Calculated properties

Compound	Symmetry	Case	Functional	Surface energy γ [J/m²]
CoCuSi4	R-3m	(11-20) surface, 5.8 Å film	PET-OMat-S (machine-learned potential)	1.21